First-principles data

Si2SeS3 in Cm, no. 8 | r²SCAN+rVV10 | Δa/a0 in percent at a ΔV/V0 of 1%: 0.43 | percentage b-axis strain at 1% volumetric strain: 0.08 | percent change in lattice parameter c per 1% change in volume: 0.51
ZnO in P63mc, no. 186 | r2SCAN | Δa/a0 in percent at a ΔV/V0 of 1%: 0.34 | percent change in lattice parameter c per 1% change in volume: 0.33
CaCu2O3 in Cmmm, no. 65 | r2SCAN | Δa/a0 in percent at a ΔV/V0 of 1%: 0.18 | percentage b-axis strain at 1% volumetric strain: 0.13 | percent change in lattice parameter c per 1% change in volume: 0.69
ErFe2B2 in I4/mmm, no. 139 | r2SCAN | Δa/a0 in percent at a ΔV/V0 of 1%: 0.20 | percent change in lattice parameter c per 1% change in volume: 0.59
ScTiO in P4/nmm, no. 129 | r2SCAN (remark: In frozen waves, with the same functional and other k-points, the mode nearest to the one at 277 cm⁻¹ lies at 264, so that frequency is doubtful) | Δa/a0 in percent at a ΔV/V0 of 1%: 0.35 | percent change in lattice parameter c per 1% change in volume: 0.29
SrSi7N10 in Pc, no. 7 | r2SCAN | Δa/a0 in percent at a ΔV/V0 of 1%: 0.30 | percentage b-axis strain at 1% volumetric strain: 0.34 | percent change in lattice parameter c per 1% change in volume: 0.31
LaV3O9 in P21/m, no. 11 | r2SCAN | Δa/a0 in percent at a ΔV/V0 of 1%: 0.63 | percentage b-axis strain at 1% volumetric strain: 0.18 | percent change in lattice parameter c per 1% change in volume: 0.09
EuPdP in P63/mmc, no. 194 | r2SCAN | Δa/a0 in percent at a ΔV/V0 of 1%: 0.20 | percent change in lattice parameter c per 1% change in volume: 0.60
HfS3 in Cmcm, no. 63 | r²SCAN+rVV10 | Δa/a0 in percent at a ΔV/V0 of 1%: 0.24 | percentage b-axis strain at 1% volumetric strain: 0.64 | percent change in lattice parameter c per 1% change in volume: 0.12
TiGeSi in C2/c, no. 15 | r2SCAN | Δa/a0 in percent at a ΔV/V0 of 1%: 0.35 | percentage b-axis strain at 1% volumetric strain: 0.42 | percent change in lattice parameter c per 1% change in volume: 0.25
CoF3 in C2/c, no. 15 | r²SCAN+U | Δa/a0 in percent at a ΔV/V0 of 1%: 0.59 | percentage b-axis strain at 1% volumetric strain: 0.47 | percent change in lattice parameter c per 1% change in volume: 0.15
Ba2MnAs2 in Ibam | r²SCAN+rVV10 | Δa/a0 in percent at a ΔV/V0 of 1%: 0.35 | percentage b-axis strain at 1% volumetric strain: 0.33 | percent change in lattice parameter c per 1% change in volume: 0.32
CaCu2SiS4 in I-42m, no. 121 | r2SCAN | Δa/a0 in percent at a ΔV/V0 of 1%: -0.06 | percent change in lattice parameter c per 1% change in volume: 1.13
Mn3C in Pnma, no. 62 | r2SCAN | Δa/a0 in percent at a ΔV/V0 of 1%: 0.29 | percentage b-axis strain at 1% volumetric strain: 0.41 | percent change in lattice parameter c per 1% change in volume: 0.30
Fe5Si2B in I4/mcm, no. 140 | r2SCAN | Δa/a0 in percent at a ΔV/V0 of 1%: 0.30 | percent change in lattice parameter c per 1% change in volume: 0.41
CdC2H3PO3·H2O in Pmn21, no. 31 | r²SCAN+rVV10 | Δa/a0 in percent at a ΔV/V0 of 1%: 0.23 | percentage b-axis strain at 1% volumetric strain: 0.63 | percent change in lattice parameter c per 1% change in volume: 0.14